DFT results

With HSEsol, we obtain for Ge substituting for Sn in a sheet of SnPtO4 (25% Ge) an EA of 5.0 eV. With r²SCAN+rVV10, we obtain for Bi4Sr4K2RbCs [I4mm] (remark: doubtful: it includes the strain energy of another functional's geometry) an E_f of -0.8 eV/atom. With hybrid DFT (HSE06), we obtain for the (110) surface of Mn2FeGa [Fm-3m] (8.2 Å film) (remark: doubtful: it includes the strain energy of another functional's geometry) a surface energy of 1.3 J/m2. Calculations on the (100) surface of Zr2Zn3 [Fdd2] (9.3 Å film) with r²SCAN+rVV10 yield a WF of 3.8 eV. Calculations on KCsTeCl4I2 [I-4m2] with WC yield a calculated E_gap of 1.6 eV. With r²SCAN+D3(BJ), we obtain for P substituting for S (site 1 of 3) in NbW3S3Se5 [P3m1] (1 in 9) a substitutional energy of 1.8 eV. Calculations on a neutral aluminum-on-titanium antisite (Al_Ti) in AlNiRuTi [F-43m] (32-atom cell, μ_i = μ_i(pure element)) with BLYP (remark: doubtful: it includes the strain energy of another functional's geometry) yield an E_form of -0.2 eV. With DFT (PBEsol), we obtain for the (100) surface of TiAl8 [I4/mmm] (8.6 Å film) a surface energy of 1.1 J/m2. Calculations on a neutral missing nickel atom (v_Ni) in Al3NiRh2 [P4/mmm] (24 atoms per supercell) with hybrid DFT (HSE06) yield a density of states N(E) averaged over approximately E_F ± 0.4 eV of 0.222 states/eV per atom. Calculations on the (100) surface of AgAuCa6 [I4/mmm] (5.2 Å thick film) with DFT (r2SCAN) yield a density of states N(E) averaged over approximately E_F ± 0.2 eV of 0.955 states/eV per atom. With rVV10, we obtain for a freestanding sheet of RhSbSe4 [C2/m] (3 monolayers) a cleavage energy of 0.5 J/m2. With hybrid DFT (HSE06), we obtain for a (110) film of CoPt2Cu (about 8 Å thick, with Ir for the outermost Co) a net spin moment of 0.6 μ_B/atom. With PET-MAD-S 1.6 (machine-learned potential), we obtain for InTlKF7 [Amm2] a frequency of the highest optical mode at Γ in the computed cell of 532.1 cm^-1. Calculations on the (110) surface of Zn2CdRb2O4 [C2/m] (9.8 Å thick film) with DFT (PBEsol) yield an EA of 2.4 eV. Calculations on a neutral aluminum-on-cobalt antisite (Al_Co) (site 1 of 3) in Al2Co5Ir [Amm2] (32-atom cell, μ_i = μ_i(pure element)) with vdW-DF2 (remark: doubtful: it includes the strain energy of another functional's geometry) yield an E_form of -0.4 eV. With DFT (r2SCAN), we obtain for the (101) surface of CuHf4P [P4/mcc] (8.1 Å thick film) a surface energy of 2.0 J/m2. With PET-OMAD-S (machine-learned potential), we obtain for a neutral interstitial argon atom (Ar_i) in Zr4ScSe8 [R-3m] (26-atom cell, μ_i = μ_i(pure element)) an E_form of 2.8 eV. With DD-r²SCANH, we obtain for a neutral missing rubidium atom (v_Rb) (12-fold site) in CrRb3H6 [Fm-3m] (40 atoms per supercell) a calculated energy of the lowest unoccupied state relative to the highest occupied state of 2.439 eV, a net spin magnetic moment per cell of 11 μB and a max. atomic spin moment m_s of 2.917 μB. With SOGGA, we obtain for the (11-20) surface of MoRhCo2 [P3m1] (4.0 Å film) a WF of 4.3 eV. With DFT (r2SCAN), we obtain for a freestanding sheet of LiO2Cl [P42/ncm] (3 monolayers) a calculated E_gap of 3.1 eV. With DFT (r2SCAN), we obtain for the (010) surface of Al3PtRu2 [Cmmm] (12.6 Å thick film) a calculated E_gap of 0.0 eV. With DFT (r2SCAN), we obtain for the (010) surface of Ga2GeO5 [Cmcm] (9.8 Å thick film) an EA of 5.3 eV. Calculations on a neutral ruthenium-on-aluminum antisite (Ru_Al) (next to 5 Al, 5 Cu and 1 Ru) in Al5Cu4Ru [Cm] (30 atoms per supercell) with DFT (r2SCAN) yield a density of states N(E) averaged over approximately E_F ± 0.4 eV of 0.377 states/eV per atom. With hybrid DFT (HSE06), we obtain for a neutral missing calcium atom (v_Ca) in SnAu8Ca2 [P-1] (33-atom cell, μ_i = μ_i(pure element)) (remark: doubtful: it includes the strain energy of another functional's geometry) an E_form of 2.8 eV. With HSE06+D3(BJ), we obtain for Zr2Hf3S8Te2 [P-3m1] a density of states N(E) averaged over approximately E_F ± 0.4 eV of 0.144 states/eV per atom. Calculations on a zinc dopant on an aluminum site (Zn_Al) in AlNbO4 (aluminum orthoniobate) [P2/c] (substituted fraction x = 1/8) with DFT (PBEsol) yield a net spin magnetic moment per cell of 0.972 μB and a max. atomic spin moment m_s of 0.070 μB. Calculations on NbZrHf6N8 [P3m1] with PBEsol+DMFT yield a long-time d-shell moment in the paramagnet (maximum over sites) of 0.000 μB and a maximum instantaneous local moment of a d shell of 1.582 μB. Calculations on a neutral missing lead atom (v_Pb) in PbInRh3S2 [R-3m] (28-atom cell, μ_i = μ_i(pure element)) with MS2 (remark: doubtful: it includes the strain energy of another functional's geometry) yield an E_form of 2.9 eV. Calculations on CaMg2Zn9 [C2/m] with DFT (PBEsol) yield a density of states N(E) averaged over approximately E_F ± 0.4 eV of 0.279 states/eV per atom. Calculations on the (110) surface of CuScY [I4mm] (14.1 Å thick film) with SOGGA (remark: doubtful: it includes the strain energy of another functional's geometry) yield a surface energy of 1.2 J/m2. With BEEF-vdW, we obtain for a (101)-cut slab of Cu5Ta (thickness ≈ 10 Å, indexed as {301} in the underlying tetragonal cell) a density of states N(E) averaged over approximately E_F ± 0.2 eV of 0.451 states/eV per atom. With DFT (PBEsol), we obtain for the (100) surface of Nb2Te3 [C2/m] (12.4 Å thick film) a density of states N(E) averaged over approximately E_F ± 0.2 eV of 0.498 states/eV per atom.